| crystal | symmetry | system | functional | average linear CTE (300–1200 K, MD with a universal MLIP) [×10⁻⁶ K⁻¹] |
|---|---|---|---|---|
| YPd2Si2 | I4/mmm, tetragonal | temperature: 1200 | PET-MAD, by classical dynamics | 14.4 |
| Sc6Sb5Te | C2/m, monoclinic | temperature: 1200 | PET-MAD, by classical dynamics | 12.7 |
| orthorhombic dinickel silicide | - | temperature: 1200 | PET-MAD, by classical dynamics | 16.7 |
| Ti6Ni7Ga16 | Fm-3m, cubic | temperature: 1200 | PET-MAD, by classical dynamics | 17.4 |
| Sc6Pt5Ag | Immm, orthorhombic | temperature: 1200 | PET-MAD, by classical dynamics | 15.4 |
| LaCoGe | P4/nmm, tetragonal | temperature: 1200 | PET-OMat, by classical dynamics | 13.4 |
| La2MgSi2 | P4/mbm, tetragonal | temperature: 1200 | PET-MAD, by classical dynamics | 11.5 |